Task: estimate the r²SCAN+rVV10 result for CoPd5 (P-6m2).
Answer: magnetization M 0.66 μB/atom

Q: What does DFT (r2SCAN) give for infinite-layer LaNiO<sub>2</sub> (ε = +2.4% along [001], all other strain components zero)?
A: The magnetization M is 0.23 μB/atom.

Task: estimate the mBJ result for Ca2NiN2 (I4/mmm) (+3.6% shear strain between [001] and [110]).
Answer: magnetization M 0.00 μB/atom

Task: estimate the r²SCAN+rVV10 result for Mo<sub>3</sub>VTe<sub>8</sub> (#25).
Answer: magnetization M 0.07 μB/atom

Q: What does PBEsol+U give for Ce<sub>2</sub>O<sub>2</sub>Te (#139)?
A: The magnetization M is 0.40 μB/atom.

Q: What does vdW-DF-cx give for FeCo<sub>2</sub>Pd (#123) (lattice parameters set to FeCo<sub>2</sub>Ni values)?
A: The magnetization M is 1.47 μB/atom.

Task: estimate the DFT (LDA) result for Mn<sub>3</sub>N<sub>2</sub> (#139) (remark: not the ground state).
Answer: magnetization M 1.20 μB/atom

Q: What does EV93 give for Gd<sub>2</sub>Pd<sub>6</sub>In (#164) (uniaxial [0001] strain of +1.5%)?
A: The magnetization M is 1.59 μB/atom.

Task: estimate the DFT (LDA) result for Cr3NbTi2N6 (P3m1).
Answer: magnetization M 0.52 μB/atom

Q: What does rMS-RPBEl give for MnGe (P213)?
A: The magnetization M is 1.03 μB/atom.
Measurements on it find a saturation moment per atom of 0.95 μB (B20, in a saturating field, 5 K, approximate; field-induced technical saturation above about 13 T, helimagnet, magnetization curves).

Task: estimate the DFT (r2SCAN) result for Fe<sub>2</sub>Co<sub>3</sub>PdNi<sub>2</sub> (#65).
Answer: magnetization M 1.64 μB/atom

Q: What does hybrid DFT (HSE06) give for NbVO<sub>4</sub> (#26)?
A: The magnetization M is 0.33 μB/atom.